{"compound": "*AlH(CH3)F → *AlH(CH3) + *F on Al3Ta(110) (Al-terminated)", "method": "harmonic transition-state theory on rev-vdW-DF2", "remark": "this method missed its lab check on barriers", "log10 of the rate constant of the forward reaction in s⁻¹ at 200 °C": 6.9, "log10 of the rate constant of the forward reaction in s⁻¹ at 300 °C": 8.1, "log10 of the rate constant of the forward reaction in s⁻¹ at 400 °C": 8.9, "log10(k_rev/s⁻¹) at 300 °C, per site at unit coverages": 13.1, "log10 of the reactive sticking coefficient at 300 °C": 0.0}
{"compound": "C2H2(a) → 2 CH(a) over Ru(10-11)", "method": "harmonic transition-state theory on RPBE//rev-vdW-DF2", "log10 of the rate constant of the forward reaction in s⁻¹ at 200 °C": 9.0, "log10 of the rate constant of the forward reaction in s⁻¹ at 300 °C": 9.7, "log10 of the rate constant of the forward reaction in s⁻¹ at 400 °C": 10.2, "log10(k_rev/s⁻¹) at 300 °C, per site at unit coverages": -0.6, "log10 of the reactive sticking coefficient at 300 °C": 0.0}
{"compound": "elementary step SiH2F* → SiHF* + H* at the Ni/Si-terminated (111) surface of NiSi", "method": "harmonic transition-state theory on optB88-vdW//rev-vdW-DF2", "remark": "the same calculation in rev-vdW-DF2 missed its lab check on barriers", "log10 of the rate constant of the forward reaction in s⁻¹ at 200 °C": 7.2, "log10 of the rate constant of the forward reaction in s⁻¹ at 300 °C": 8.1, "log10 of the rate constant of the forward reaction in s⁻¹ at 400 °C": 8.8, "log10(k_rev/s⁻¹) at 300 °C, per site at unit coverages": 4.4}
{"compound": "CH3NH2* → CH3NH* + H* on the Si/Ti-terminated C54-TiSi2(131) surface (lattice parameters a < b < c)", "method": "harmonic transition-state theory on rev-vdW-DF2", "remark": "this method missed its lab check on barriers", "log10 of the rate constant of the forward reaction in s⁻¹ at 200 °C": 4.4, "log10 of the rate constant of the forward reaction in s⁻¹ at 300 °C": 5.9, "log10 of the rate constant of the forward reaction in s⁻¹ at 400 °C": 6.9, "log10(k_rev/s⁻¹) at 300 °C, per site at unit coverages": 6.4, "log10 of the reactive sticking coefficient at 300 °C": 0.0}
{"compound": "the reaction HCHO* → HCO* + H* on Ir(111) precovered with 1.9 (MeCp) per nm²", "system": "1.61 nm² cell", "method": "harmonic transition-state theory on r2SCAN+rVV10//rev-vdW-DF2", "remark": "the same calculation in rev-vdW-DF2 missed its lab check on clean surfaces' barriers; the saddle is mainly another motion than the bond's breaking", "log10 of the rate constant of the forward reaction in s⁻¹ at 200 °C": 11.8, "log10 of the rate constant of the forward reaction in s⁻¹ at 300 °C": 12.0, "log10 of the rate constant of the forward reaction in s⁻¹ at 400 °C": 12.1, "log10(k_rev/s⁻¹) at 300 °C, per site at unit coverages": 5.2}
{"compound": "the reaction CHCHCHCHCHC* → CHCHCCHCHC* + H* on Ni(111)", "method": "harmonic transition-state theory on rev-vdW-DF2", "remark": "this method missed its lab check on barriers", "log10 of the rate constant of the forward reaction in s⁻¹ at 200 °C": 8.1, "log10 of the rate constant of the forward reaction in s⁻¹ at 300 °C": 9.1, "log10 of the rate constant of the forward reaction in s⁻¹ at 400 °C": 9.8, "log10(k_rev/s⁻¹) at 300 °C, per site at unit coverages": 8.3}
{"compound": "reaction H2* + F* → HF* + H* on Si-terminated MnP-type RhSi(011) (axes b < a < c)", "method": "harmonic transition-state theory on optB88-vdW//rev-vdW-DF2", "remark": "the same calculation in rev-vdW-DF2 missed its lab check on barriers; a lower path, on which other bonds change too, may exist", "200 °C forward rate constant per site at unit coverages, log10(k/s⁻¹)": -7.0, "300 °C forward rate constant per site at unit coverages, log10(k/s⁻¹)": -4.2, "400 °C forward rate constant per site at unit coverages, log10(k/s⁻¹)": -2.2, "log10(k_rev/s⁻¹) at 300 °C, per site at unit coverages": 7.8}
{"compound": "cyclo[CH(SiCl3)CHCHCHCH]* decomposition to (Cp)* and SiCl3* over Si-terminated TiSi(210) (indexed with b < c < a)", "method": "harmonic transition-state theory on r2SCAN+rVV10//rev-vdW-DF2", "remark": "the same calculation in rev-vdW-DF2 missed its lab check on barriers", "log10 of the rate constant of the forward reaction in s⁻¹ at 200 °C": 2.6, "log10 of the rate constant of the forward reaction in s⁻¹ at 300 °C": 4.3, "log10 of the rate constant of the forward reaction in s⁻¹ at 400 °C": 5.4, "log10(k_rev/s⁻¹) at 300 °C, per site at unit coverages": -9.4, "log10 of the reactive sticking coefficient at 300 °C": -4.6}
{"compound": "reaction step from MoF5* and AlH3* to AlH3F* and MoF4* on the Mo(110) facet", "method": "harmonic transition-state theory on RPBE//rev-vdW-DF2", "remark": "a reactant or product has no intact minimum; further bonds break past the saddle", "200 °C forward rate constant per site at unit coverages, log10(k/s⁻¹)": 1.7, "300 °C forward rate constant per site at unit coverages, log10(k/s⁻¹)": 3.7, "400 °C forward rate constant per site at unit coverages, log10(k/s⁻¹)": 5.0}
{"compound": "BO* dissociation to B* and O* on the Si-terminated NiSi2(111) surface", "method": "harmonic transition-state theory on r2SCAN+rVV10//rev-vdW-DF2", "remark": "the same calculation in rev-vdW-DF2 missed its lab check on barriers", "log10 of the rate constant of the forward reaction in s⁻¹ at 200 °C": -11.5, "log10 of the rate constant of the forward reaction in s⁻¹ at 300 °C": -7.2, "log10 of the rate constant of the forward reaction in s⁻¹ at 400 °C": -4.1, "log10(k_rev/s⁻¹) at 300 °C, per site at unit coverages": 9.7}
{"compound": "the reaction CH3N(C)CH* → CH3NC* + CH* on Rh(111)", "method": "harmonic transition-state theory on rev-vdW-DF2", "remark": "this method missed its lab check on barriers", "log10 of the rate constant of the forward reaction in s⁻¹ at 200 °C": 7.9, "log10 of the rate constant of the forward reaction in s⁻¹ at 300 °C": 8.8, "log10 of the rate constant of the forward reaction in s⁻¹ at 400 °C": 9.4, "log10(k_rev/s⁻¹) at 300 °C, per site at unit coverages": -0.2}
{"compound": "reaction AlH2(acac)* → AlH(acac)* + H* on Al-terminated RuAl(100)", "system": "acac: acetylacetonate", "method": "harmonic transition-state theory on r2SCAN+rVV10//rev-vdW-DF2", "remark": "the same calculation in rev-vdW-DF2 missed its lab check on barriers", "log10 of the rate constant of the forward reaction in s⁻¹ at 200 °C": 5.5, "log10 of the rate constant of the forward reaction in s⁻¹ at 300 °C": 6.9, "log10 of the rate constant of the forward reaction in s⁻¹ at 400 °C": 7.9, "log10(k_rev/s⁻¹) at 300 °C, per site at unit coverages": 10.1, "log10 of the reactive sticking coefficient at 300 °C": 0.0}